Computed values

Calculations on La2AgAu3Sn4 intermetallic (P-4m2) with DFT (r2SCAN) yield a σ_abs/V for a small spherical nanoparticle in water at λ = 400–700 nm of 15 μm²/μm³ and a σ_abs/V for a small spherical nanoparticle in water at λ = 700–1350 nm of 5.4 μm²/μm³.
With DFT (r2SCAN), we obtain for the barium aluminum silicide BaAl3Si (I4mm) a σ_abs/V for a small spherical nanoparticle in water at λ = 400–700 nm of 11 μm²/μm³ and a σ_abs/V for a small spherical nanoparticle in water at λ = 700–1350 nm of 4.4 μm²/μm³.
With DFT (r2SCAN), we obtain for LaMgPd4Sb2 (R-3m) a σ_abs/V for a small spherical nanoparticle in water at λ = 400–700 nm of 21 μm²/μm³ and a σ_abs/V for a small spherical nanoparticle in water at λ = 700–1350 nm of 6.0 μm²/μm³.
Calculations on UIr2Ge2 (P4/nmm) with DFT (r2SCAN) yield a σ_abs/V for a small spherical nanoparticle in water at λ = 400–700 nm of 15 μm²/μm³ and a σ_abs/V for a small spherical nanoparticle in water at λ = 700–1350 nm of 5.8 μm²/μm³.
With DFT (r2SCAN), we obtain for Ni3As2 (Ibam) a σ_abs/V for a small spherical nanoparticle in water at λ = 400–700 nm of 15 μm²/μm³ and a σ_abs/V for a small spherical nanoparticle in water at λ = 700–1350 nm of 4.0 μm²/μm³.
Calculations on BaCa4Zn2 intermetallic (Cmmm) with DFT (r2SCAN) yield a σ_abs/V for a small spherical nanoparticle in water at λ = 400–700 nm of 46 μm²/μm³ and a σ_abs/V for a small spherical nanoparticle in water at λ = 700–1350 nm of 6.3 μm²/μm³.
Calculations on Cu2MgSbS4 (I-42m) with DFT (r2SCAN) yield a σ_abs/V for a small spherical nanoparticle in water at λ = 400–700 nm of 8.1 μm²/μm³ and a σ_abs/V for a small spherical nanoparticle in water at λ = 700–1350 nm of 5.2 μm²/μm³.
Calculations on IrIn3Sn intermetallic (C2/m) with DFT (r2SCAN) yield a σ_abs/V for a small spherical nanoparticle in water at λ = 400–700 nm of 15 μm²/μm³ and a σ_abs/V for a small spherical nanoparticle in water at λ = 700–1350 nm of 4.4 μm²/μm³.
Calculations on TiNiPd3 (C2/m) with DFT (r2SCAN) yield a σ_abs/V for a small spherical nanoparticle in water at λ = 400–700 nm of 9.2 μm²/μm³ and a σ_abs/V for a small spherical nanoparticle in water at λ = 700–1350 nm of 3.5 μm²/μm³.
Calculations on Y2Cu5Ga5 intermetallic (Pmmm) with DFT (r2SCAN) yield a σ_abs/V for a small spherical nanoparticle in water at λ = 400–700 nm of 15 μm²/μm³ and a σ_abs/V for a small spherical nanoparticle in water at λ = 700–1350 nm of 5.4 μm²/μm³.
With DFT (r2SCAN), we obtain for YScNiPt (F-43m) a σ_abs/V for a small spherical nanoparticle in water at λ = 400–700 nm of 26 μm²/μm³ and a σ_abs/V for a small spherical nanoparticle in water at λ = 700–1350 nm of 7.8 μm²/μm³.
Calculations on Y8Se3S4 (C2/m) with DFT (r2SCAN) yield a σ_abs/V for a small spherical nanoparticle in water at λ = 400–700 nm of 44 μm²/μm³ and a σ_abs/V for a small spherical nanoparticle in water at λ = 700–1350 nm of 5.8 μm²/μm³.
Calculations on the yttrium iridium gallium boride Y2Ir5GaB2 (P4/mbm) with DFT (r2SCAN) yield a σ_abs/V for a small spherical nanoparticle in water at λ = 400–700 nm of 11 μm²/μm³ and a σ_abs/V for a small spherical nanoparticle in water at λ = 700–1350 nm of 4.7 μm²/μm³.
Calculations on MgMnRhCu intermetallic (I-4m2) with DFT (r2SCAN) yield a σ_abs/V for a small spherical nanoparticle in water at λ = 400–700 nm of 16 μm²/μm³ and a σ_abs/V for a small spherical nanoparticle in water at λ = 700–1350 nm of 4.0 μm²/μm³.
Calculations on Y4RhAg3 (P4/mmm) with DFT (r2SCAN) yield a σ_abs/V for a small spherical nanoparticle in water at λ = 400–700 nm of 31 μm²/μm³ and a σ_abs/V for a small spherical nanoparticle in water at λ = 700–1350 nm of 8.1 μm²/μm³.
Calculations on NiRhZn3 intermetallic (Cmcm) with DFT (r2SCAN) yield a σ_abs/V for a small spherical nanoparticle in water at λ = 400–700 nm of 20 μm²/μm³ and a σ_abs/V for a small spherical nanoparticle in water at λ = 700–1350 nm of 5.4 μm²/μm³.
With DFT (r2SCAN), we obtain for ordered BaPd2As1.5P0.5 (P-4m2) a σ_abs/V for a small spherical nanoparticle in water at λ = 400–700 nm of 29 μm²/μm³ and a σ_abs/V for a small spherical nanoparticle in water at λ = 700–1350 nm of 6.8 μm²/μm³.
With DFT (r2SCAN), we obtain for the barium palladium germanide BaPd2Ge2 (P4/nmm) a σ_abs/V for a small spherical nanoparticle in water at λ = 400–700 nm of 34 μm²/μm³ and a σ_abs/V for a small spherical nanoparticle in water at λ = 700–1350 nm of 4.7 μm²/μm³.
With r2SCAN+rVV10, we obtain for In2Ta3Te6 (R32) a σ_abs/V for a small spherical nanoparticle in water at λ = 400–700 nm of 9.3 μm²/μm³ and a σ_abs/V for a small spherical nanoparticle in water at λ = 700–1350 nm of 2.8 μm²/μm³.
With DFT (r2SCAN), we obtain for YScMgAg intermetallic (F-43m) a σ_abs/V for a small spherical nanoparticle in water at λ = 400–700 nm of 23 μm²/μm³ and a σ_abs/V for a small spherical nanoparticle in water at λ = 700–1350 nm of 8.9 μm²/μm³.
With DFT (r2SCAN), we obtain for Ti4GeSbN2 (P-6m2) a σ_abs/V for a small spherical nanoparticle in water at λ = 400–700 nm of 17 μm²/μm³ and a σ_abs/V for a small spherical nanoparticle in water at λ = 700–1350 nm of 5.3 μm²/μm³.
Calculations on Cu2Au4Ga intermetallic (I4/mmm) with DFT (r2SCAN) yield a σ_abs/V for a small spherical nanoparticle in water at λ = 400–700 nm of 25 μm²/μm³ and a σ_abs/V for a small spherical nanoparticle in water at λ = 700–1350 nm of 2.9 μm²/μm³.
With DFT (r2SCAN), we obtain for Sr2Cu4ZnGa3 intermetallic (P-4m2) a σ_abs/V for a small spherical nanoparticle in water at λ = 400–700 nm of 27 μm²/μm³ and a σ_abs/V for a small spherical nanoparticle in water at λ = 700–1350 nm of 4.1 μm²/μm³.
Calculations on MgTi5N6 (C2/m) with DFT (r2SCAN) yield a σ_abs/V for a small spherical nanoparticle in water at λ = 400–700 nm of 34 μm²/μm³ and a σ_abs/V for a small spherical nanoparticle in water at λ = 700–1350 nm of 4.8 μm²/μm³.